DFT results

Ga2Te3 (Cc) was studied in r2SCAN with independent particles and HSE06's gap, where its spread of the onset of absorption between polarisations equals 0.29 eV, its electronic permittivity by independent particles equals 9.52, its limiting solar efficiency of a film 30 nm thick equals 10.47 % and its absorption coefficient at 589 nm equals 9.63 per μm.
Within r2SCAN+rVV10 with independent particles and HSE06's gap, alpha-FeF3 (gap: HSE06, wavelength: 589, thickness: 500) is found to have a spread of the onset of absorption between polarisations of 0.01 eV, an absorption coefficient at 589 nm of 0.00 per μm, a limiting solar efficiency of a film 500 nm thick of 0.0 %, an electronic permittivity by independent particles of 2.65 and a Abbe number of 33.0.
Within r2SCAN+rVV10 with independent particles and G0W0's gap, CoSeCl (C2/m) (gap: G0W0, wavelength: 193, thickness: 500) is found to have a spread of the onset of absorption between polarisations of 0.14 eV, an absorption coefficient at 193 nm of 71.89 per μm, a limiting solar efficiency of a film 500 nm thick of 29.5 % and an electronic permittivity by independent particles of 9.88.
Within r2SCAN+rVV10 with independent particles and G0W0's gap, Ti2SnO6 (P-31m) (gap: G0W0, wavelength: 800, thickness: 500) is found to have a spread of the onset of absorption between polarisations of 0.01 eV, an absorption coefficient at 800 nm of 0.00 per μm, a limiting solar efficiency of a film 500 nm thick of 0.0 %, an electronic permittivity by independent particles of 5.05 and a Abbe number of 22.5.
Sc2S3 (Fddd) was studied in r2SCAN with independent particles and HSE06's gap, where its spread of the onset of absorption between polarisations equals 0.36 eV, its electronic permittivity by independent particles equals 6.83, its limiting solar efficiency of a film 500 nm thick equals 6.1 % and its absorption coefficient at 589 nm equals 0.00 per μm.
Ag2ZnSiSe4 (I-4) (gap: own, wavelength: 589, thickness: 500) was studied in r2SCAN with independent particles and r2SCANh's gap, where its spread of the onset of absorption between polarisations equals 0.18 eV, its absorption coefficient at 589 nm equals 0.67 per μm, its limiting solar efficiency of a film 500 nm thick equals 18.7 % and its electronic permittivity by independent particles equals 6.60.
Within r2SCAN with independent particles and G0W0's gap, Ba2In2O5 (Ima2) (gap: G0W0, wavelength: 589, thickness: 500) is found to have a spread of the onset of absorption between polarisations of 0.16 eV, an absorption coefficient at 589 nm of 0.00 per μm, a limiting solar efficiency of a film 500 nm thick of 1.4 % and an electronic permittivity by independent particles of 3.81.
Within r2SCAN with independent particles and HSE06's gap, CuV2O6 (P-1) (gap: HSE06, wavelength: 193, thickness: 500) is found to have a spread of the onset of absorption between polarisations of 0.12 eV, an absorption coefficient at 193 nm of 75.82 per μm, a limiting solar efficiency of a film 500 nm thick of 0.2 %, an electronic permittivity by independent particles of 4.36 and a Abbe number of 21.3.
V3O7 (C2/c) (gap: own, wavelength: 589, thickness: 200) was studied in r2SCAN+U with independent particles and r2SCAN+U's gap, where its spread of the onset of absorption between polarisations equals 1.04 eV, its absorption coefficient at 589 nm equals 0.61 per μm, its limiting solar efficiency of a film 200 nm thick equals 7.9 % and its electronic permittivity by independent particles equals 6.09.
Within r2SCAN with independent particles and HSE06's gap, CuIn3Sb2Te2 (P-4m2) is found to have a spread of the onset of absorption between polarisations of 0.01 eV, an electronic permittivity by independent particles of 11.55, a limiting solar efficiency of a film 500 nm thick of 22.8 % and an absorption coefficient at 589 nm of 16.23 per μm.
BaV3O8 (P2_1/m) (gap: HSE06, wavelength: 365, thickness: 500) was studied in r2SCAN+U with independent particles and HSE06's gap, where its spread of the onset of absorption between polarisations equals 0.14 eV, its absorption coefficient at 365 nm equals 8.13 per μm, its limiting solar efficiency of a film 500 nm thick equals 3.7 %, its electronic permittivity by independent particles equals 4.58 and its Abbe number equals 14.5.
Within r2SCAN with independent particles and HSE06's gap, Ag2WO4 (Pnnm) (gap: HSE06, wavelength: 589, thickness: 500) is found to have a spread of the onset of absorption between polarisations of 0.07 eV, an absorption coefficient at 589 nm of 0.00 per μm, a limiting solar efficiency of a film 500 nm thick of 0.5 %, an electronic permittivity by independent particles of 4.75 and a Abbe number of 20.2.
Within r2SCAN with independent particles and HSE06's gap, AlSb (F-43m) is found to have a spread of the onset of absorption between polarisations of 0.00 eV, an electronic permittivity by independent particles of 9.97, a limiting solar efficiency of a film 500 nm thick of 11.8 % and an absorption coefficient at 589 nm of 0.00 per μm. As measured, it has an electronic permittivity of 10.24 (cubic).
CaSn4Te5 (R-3m) was studied in r2SCAN+rVV10 with independent particles and HSE06's gap, where its spread of the onset of absorption between polarisations equals 0.39 eV, its electronic permittivity by independent particles equals 24.88, its limiting solar efficiency of a film 500 nm thick equals 15.7 % and its absorption coefficient at 589 nm equals 77.27 per μm.
YAlCO (P63mc) was studied in r2SCAN with independent particles and HSE06's gap, where its spread of the onset of absorption between polarisations equals 0.23 eV, its electronic permittivity by independent particles equals 6.27, its limiting solar efficiency of a film 500 nm thick equals 2.0 % and its absorption coefficient at 589 nm equals 0.00 per μm.
Within r2SCAN with independent particles and G0W0's gap, CaTi2SnO6 (Pmn2_1) (gap: G0W0, wavelength: 633, thickness: 500) is found to have a spread of the onset of absorption between polarisations of 0.29 eV, an absorption coefficient at 633 nm of 0.00 per μm, a limiting solar efficiency of a film 500 nm thick of 3.9 % and an electronic permittivity by independent particles of 5.41.
Within r2SCAN with independent particles and HSE06's gap, chalcopyrite In0.5Ga0.5P (gap: HSE06, wavelength: 775, thickness: 500) is found to have a spread of the onset of absorption between polarisations of 0.01 eV, an absorption coefficient at 775 nm of 0.00 per μm, a limiting solar efficiency of a film 500 nm thick of 21.3 % and an electronic permittivity by independent particles of 9.07.
Within r2SCAN with independent particles and r2SCANh's gap, Sn4GeTe4Se (R3m) (gap: own, wavelength: 589, thickness: 500) is found to have a spread of the onset of absorption between polarisations of 0.08 eV, an absorption coefficient at 589 nm of 79.77 per μm, a limiting solar efficiency of a film 500 nm thick of 14.0 % and an electronic permittivity by independent particles of 27.02.